{"compound": "amorphous SiO₂ with an OH coverage of 4.1 nm⁻²", "system": "etch step (*O)2SiF2 + HF(g) → (*O)SiF3 + *OH (HF breaking the Si-O back bond, with a neighbouring group of the surface as the proton's relay), at a site where one Si atom starts bonded to F at 1.58, F at 1.58, O at 1.59, O at 1.61 Å, 1.45 nm² cell", "method": "rev-vdW-DF2//r²SCAN+rVV10", "remark": "r2SCAN+rVV10 missed its lab check on barriers; one patch of a glass that a learned potential made; one site of one small amorphous model; the surface is metastable, as it has a lower form", "reverse barrier [eV]": 2.04}